Computed values

* a-InGaZnO4 (cooling rate 270 K/ps), O atom (bonded to 3 In and 1 Zn; 3.91 Å from the defect) at an O vacancy holding two H (charge 0; as two H on metals; the missing O was bonded to 2 Ga and 1 Zn; nearest metals Zn at 1.8 Å, Ga at 2.0 Å, Ga at 2.2 Å, In at 3.6 Å and Zn at 3.7 Å): HSE06 on r2SCAN geometries (remark: such values missed their lab check; a learned potential made the glass; includes a lasting rearrangement of the glass) C_Q(¹⁷O) -2.29 MHz